bare amorphous HfO₂ substrate, tricarbonyl(trimethylenemethane)ruthenium adsorbed on a full inhibitor layer of (dimethylamino)trimethylsilane (bound by SiMe3(NMe2) → SiC3H9* + C2H6N*; 0.8 per nm²), 1.19 nm² slab cell, gas phase at 10 Pa by transition-state theory on HSE06-D3(BJ)//r2SCAN+rVV10 (remark: not checked against measurements; one patch of a glass that a learned potential made; with estimated vibrations) => lg θeq for molecular adsorption at 250 °C, with no reactions considered -3.3
amorphous SiO2 with 4.1 OH per nm², reaction [C6H6O3P]* + Ru(tmm)(CO)3 → [C6H6O3P]Ru(tmm)(CO)2* + CO (Ru(tmm)(CO)3 = tricarbonyl(trimethylenemethane)ruthenium) at a full inhibitor layer of phenylphosphonic acid (bound by PhPO3H2 + OH* → PC6H6O3* + H2O; 3.4 per nm²), less one molecule per cell,, 1.45 nm² cell by rev-vdW-DF2//r2SCAN+rVV10 (remark: not checked against measurements; an unconfirmed saddle; one patch of a glass that a learned potential made; the slab has a lower form) => transition-state energy relative to the separated reactants 1.02 eV, energy barrier with respect to the adsorbed state 1.76 eV
W(110) (clean surface), H2 adsorbed on a full inhibitor layer of diethyl sulfide (bound by Et2S → C2H5S* + C2H5*; 2.7 per nm²), in-plane cell area 1.48 nm² by transition-state theory on r2SCAN+rVV10 (remark: this method missed its lab check on layers' densities and losses; the reference surface relaxed to a lower form) => base-10 logarithm of the Arrhenius A factor for non-dissociative desorption in s⁻¹ at 250 °C 10.8, log10 of the first-order rate constant for molecular desorption in s⁻¹ at 150 °C 11.5, log10 of the first-order rate constant for molecular desorption in s⁻¹ at 250 °C 11.4, log10 of the first-order rate constant for molecular desorption in s⁻¹ at 350 °C 11.3, log10 of the first-order rate constant for molecular desorption in s⁻¹ at 450 °C 11.2
bare TiN(100) surface, reaction Ru(tmm)(CO)3 → Ru(tmm)(CO)2* + CO* (Ru(tmm)(CO)3 = tricarbonyl(trimethylenemethane)ruthenium) at a full inhibitor layer of 1,3-dimethylimidazol-2-ylidene (bound by IMe → C5H7N2* + ½ H2; 3.4 per nm²), 1.78 nm² slab cell, gas phase at 10 Pa by transition-state theory on r2SCAN+rVV10 (remark: not checked against measurements; a product has no bond to the surface, and might desorb; an unconfirmed saddle; its electronic state is in doubt; the product can fall back, so it assumes a further step that takes 1 s; with estimated vibrations) => log10(net TOF / s⁻¹) at 150 °C, without competing reactions -11.5, log10(net TOF / s⁻¹) at 250 °C, without competing reactions -11.9, log10(net TOF / s⁻¹) at 350 °C, without competing reactions -12.1